Computed values

Ti3S (Cmcm)
functional: the RPA on formation and cohesion (on r²SCAN's orbitals)
cohesive energy by the RPA: 4.98 eV per atom

Sr5Si2N6 (C2/c, No. 15)
functional: the RPA on formation and cohesion (on r²SCAN's orbitals)
cohesive energy by the RPA: 4.61 eV per atom
formation energy by the RPA: -1.13 eV per atom

barium tantalum oxide Ba3Ta4O12 (Im-3m, No. 229)
functional: the RPA on formation and cohesion (on r²SCAN's orbitals)
cohesive energy by the RPA: 6.68 eV per atom
formation energy by the RPA: -3.15 eV per atom

hafnium molybdenum phosphide HfMoP (P-62m, No. 189)
functional: the RPA on formation and cohesion (on r²SCAN's orbitals)
cohesive energy by the RPA: 6.33 eV per atom
formation energy by the RPA: -0.982 eV per atom

strontium calcium phosphide SrCaP2 (P-62m, No. 189)
functional: the RPA on formation and cohesion (on r²SCAN's orbitals)
cohesive energy by the RPA: 3.66 eV per atom
formation energy by the RPA: -1.22 eV per atom

titanium platinum nitride Ti3PtN (R-3c, No. 167)
functional: the RPA on formation and cohesion (on r²SCAN's orbitals)
cohesive energy by the RPA: 6.07 eV per atom

Ca2InSbO6 (R3, No. 146)
functional: the RPA on formation and cohesion (on r²SCAN's orbitals)
cohesive energy by the RPA: 4.73 eV per atom

Hf2ZnAl3 intermetallic (R-3m, No. 166)
functional: the RPA on formation and cohesion (on r²SCAN's orbitals)
cohesive energy by the RPA: 4.32 eV per atom
formation energy by the RPA: -0.41 eV per atom

scandium gallium nitride ScGa7N8 (Cm, No. 8)
functional: the RPA on formation and cohesion (on r²SCAN's orbitals)
cohesive energy by the RPA: 4.56 eV per atom
formation energy by the RPA: -0.74 eV per atom

PdAu intermetallic (R-3m, No. 166)
functional: the RPA on formation and cohesion (on r²SCAN's orbitals)
cohesive energy by the RPA: 3.50 eV per atom
formation energy by the RPA: -0.07 eV per atom

calcium magnesium arsenide CaMg2As2 (P-3m1, No. 164)
functional: the RPA on formation and cohesion (on r²SCAN's orbitals)
cohesive energy by the RPA: 3.09 eV per atom

Pd2Au3 intermetallic (Cmcm, No. 63)
functional: the RPA on formation and cohesion (on r²SCAN's orbitals)
cohesive energy by the RPA: 3.49 eV per atom
formation energy by the RPA: -0.09 eV per atom

magnesium aluminum sulfide Mg2Al2S5 (P-3m1, No. 164)
functional: the RPA on formation and cohesion (on r²SCAN's orbitals)
cohesive energy by the RPA: 4.07 eV per atom
formation energy by the RPA: -1.54 eV per atom

iridium monoboride (IrB) (P-6m2, No. 187)
functional: the RPA on formation and cohesion (on r²SCAN's orbitals)
cohesive energy by the RPA: 6.57 eV per atom
formation energy by the RPA: -0.146 eV per atom

SrSiN2 (P2_1/c, No. 14)
functional: the RPA on formation and cohesion (on r²SCAN's orbitals)
cohesive energy by the RPA: 5.19 eV per atom
formation energy by the RPA: -1.31 eV per atom

Ba2AuIn3 intermetallic (Cm, No. 8)
functional: the RPA on formation and cohesion (on r²SCAN's orbitals)
cohesive energy by the RPA: 2.95 eV per atom